| Compound | Symmetry | Method | Result |
|---|---|---|---|
| intermetallic NbMnPt6 | P4/mmm, No. 123 | r2SCAN | d ln M/d ln V 0.18; K 245 GPa |
| intermetallic HfZr2Al | P4/mmm, No. 123 | r2SCAN | magnitude of the Zr quadrupole coupling constant 5.56 MHz; highest Zr NQR frequency 1.67 MHz; V_zz(Al) -1.98 ×10²¹ V/m²; aluminum electric field gradient (EFG) asymmetry parameter 0.00; magnitude of the Al quadrupole coupling constant 7.03 MHz; highest Al NQR frequency 2.11 MHz |
| ZrS2Cl2 | C2/m | HSE06 | theoretical smallest direct band-gap energy E_g,dir 2.33 eV; theoretical band gap with SOC 2.33 eV |
| tantalum gallium boride Ta3GaB2 | P63/mmc, No. 194 | r2SCAN | interband contribution to ε_2 at 3 eV 16; interband contribution to ε_2 at 5 eV 14 |